| Formula | Symmetry | Method | ΔE(VB1–VB2) [eV] |
|---|---|---|---|
| thallium barium scandium fluoride (TlBaScF6) | P312 | r2SCAN | 1.58 |
| K3Rb4O2I3 | Immm | r2SCAN+rVV10 | 0.03 |
| zinc platinum oxide (Zn2PtO4) | Imma | r2SCAN | 0.28 |
| Fr3Cl2F | P-3m1 | r2SCAN+rVV10 | 0.00 |